Within HSE06 hybrid DFT, the (001) surface of monoclinic GeO2 in P21/c (4.4 Å film) is found to have an average nearest-neighbor distance ⟨dNN⟩ of 1.737 Å, a height difference between the highest and lowest nuclei in the film of 4.435 Å and a minimum interatomic distance of 1.691 Å.
Within HSE06+D3, a sheet of InGeS3 in P-31m (1 layer) is found to have an average nearest-neighbor distance ⟨dNN⟩ of 2.308 Å, a distance between the outermost atomic planes of 3.368 Å and a lattice constant a of 6.286 Å.
Within GGA-PBEsol, the (110) surface of Ru4FeAl5 in P4/mmm (8.4 Å film) is found to have an average nearest-neighbor distance ⟨dNN⟩ of 2.511 Å, a height difference between the highest and lowest nuclei in the film of 6.527 Å and a minimum interatomic distance of 2.432 Å.
The (010) surface plane of monoclinic NbWPd2Si2 (niobium tungsten palladium silicide) in P21/m, no. 11 (7.4 Å film) was studied in r2SCAN meta-GGA, where its average nearest-neighbor distance ⟨dNN⟩ equals 2.435 Å, its height difference between the highest and lowest nuclei in the film equals 5.821 Å and its minimum interatomic distance equals 2.359 Å.